Task: estimate the r²SCAN+rVV10 result for the 193Ir Mössbauer spectrum of triclinic PbIrF<sub>7</sub> [No. 2].
Answer: quadrupole splitting (QS) at the Ir site 5.83 mm/s, electric field gradient V<sub>zz</sub> at Ir 37.7 ×10²¹ V/m² and EFG asymmetry parameter η at the Ir site 0.14

Task: estimate the r²SCAN + spin-orbit coupling result for Be4MnSe5 [I-4].
Answer: m<sub>L</sub>(Mn) with the spin axis along [1 −0.97 −0.65] 0.012 Bohr magnetons and m<sub>L</sub>(Mn) with the spin axis along [1 0.93 0.38] 0.012 Bohr magnetons

Q: What does r²SCAN+rVV10 with HSE06 band edges give for orthorhombic FeSe<sub>2</sub>(101) on top of cubic ZnSe(110)?
A: The hole barrier from FeSe<sub>2</sub> into ZnSe is 0.43 eV and the electron barrier from ZnSe into FeSe<sub>2</sub> is -0.36 eV.

Task: estimate the r²SCAN result for rhombohedral Bi<sub>2</sub>MgSnO<sub>6</sub> [No. 146].
Answer: one-dimensional rms displacement of Bi atoms at 298 K 0.082 angstrom, one-dimensional rms displacement of Mg atoms at 298 K 0.079 angstrom, one-dimensional rms displacement of Sn atoms at 298 K 0.066 angstrom and one-dimensional rms displacement of O atoms at 298 K 0.088 angstrom

Q: What does r²SCAN + spin-orbit coupling give for cubic Cs<sub>2</sub>LiCr(CN)<sub>6</sub> [No. 225]?
A: The magnetocrystalline anisotropy K is -0.0026 MJ/m³ and the magnetic anisotropy energy (MAE) is -0.0050 meV per magnetic atom.

Q: What does r²SCAN+rVV10 give for the C49 ZrSi<sub>2</sub>(010)/hexagonal AlN(11-20) interface?
A: The interface dipole Δ is 1.01 eV.

Task: estimate the r²SCAN with HSE06 band edges result for interstitial Rb in Rb2Na3ReO6 [C2/m] (in the growth that favours it most) (remark: further charges may be stable).
Answer: E<sub>f</sub>(q = +1, E<sub>F</sub> = E<sub>VBM</sub>) -1.72 eV

Q: What does HSE06 + spin-orbit coupling give for Ag3VSe3S [R3m] (remark: The electrons are so heavy that they may hop rather than move in bands, which the calculation assumes)?
A: The conductivity-to-relaxation-time ratio (undoped, a direction, 900 K) is 0.0014 ×10¹⁸ per Ω m s and the undoped electrical conductivity over relaxation time along the c axis at 900 K is 0.0015 ×10¹⁸ per Ω m s.